Simulation summary

| formula | symmetry | method | result |
|---|---|---|---|
| RbTlP | C2/m | DFT-PBEsol | bulk modulus 26 GPa |
| monoclinic Cd₂K₂SrTe₄ | C2/m | DFT-HSE06 | calculated band gap 2.1 eV |
| rhombohedral iron carbide (Fe₃C) | R3̄c | MVS | density of states within about 0.2 eV of the Fermi level 0.589 states/eV per atom; spin polarisation near the Fermi level -55.90 %; largest spin moment on one atom 2.498 μB |
| SrYF5 | C2/c | PET-MAD-S 1.6 (machine-learned potential) | bulk modulus 82 GPa |